DFT-r2SCAN predicts that positive (interstitial-type) Frank partial with an O interstitial in cubic Si (Fd-3m, No. 227) (Burgers vector 1/3⟨111⟩, line along ⟨110⟩, fault plane (111), core structure: 5/7 ring, with every atom fourfold, one defect per 15.4 Å of line) (remark: this method missed its lab check) has a dislocation binding energy for a Fermi level 0.16 eV above the valence band maximum, positive if attractive of 1.39 eV and a dislocation binding energy for a Fermi level 0.42 eV above the valence band maximum, positive if attractive of 1.39 eV.